Calculated properties

ClF3 adsorbed on the clean m-ZrO2(-111) surface (molecularly adsorbed at 0.75 per nm²) was studied in r²SCAN+rVV10 (remark: at best metastable, as a reacted form is lower in r2SCAN+rVV10), where its net Bader charge of the adsorbate equals -0.42 e and its adsorption-induced vacuum level shift equals 0.62 eV.
Within rev-vdW-DF2, the cyclic adsorbate cyclo[BBB] on a Ru(0001) slab (remark: some starts fell apart, so it may be short-lived) is found to have a net Bader charge of the adsorbate of -0.24 e, a ΔΦ (after minus before adsorption) at one adsorbate per 1.02 nm² of -0.03 eV and a maximum harmonic vibrational wavenumber of the adsorbate of 778 cm⁻¹.
CHCHCCH adsorbed on Ir(211) was studied in rev-vdW-DF2, where its net Bader charge of the adsorbate equals -0.53 e, its ΔΦ (after minus before adsorption) at one adsorbate per 1.09 nm² equals -0.51 eV and its maximum harmonic vibrational wavenumber of the adsorbate equals 3009 cm⁻¹.
Within r²SCAN+rVV10, atomic S adsorbed on Si(100)-(2×1), with one H on each dimer atom (coverage 0.85 per nm²) (remark: a bond of the surface opens) is found to have a net Bader charge of the adsorbate of -1.36 e, an adsorption-induced vacuum level shift of 0.18 eV and an absolute value of the Hirshfeld magnetic moment on the adsorbate of 0.00 μB.